{"formula": "InGaZnO4", "sg": "P2/m", "case": "Ta on Ga's site, Ga and Zn ordered in rows, charge +2, atom: Ga with 4 O at 1.85 to 1.91 Å, 3.3 Å from the defect", "xc": "HSE06 ΔSCF on r2SCAN geometries", "remark": "such values missed their lab check, which had only other elements", "change in gallium 2p binding energy from its perfect-crystal value [eV]": 0.97}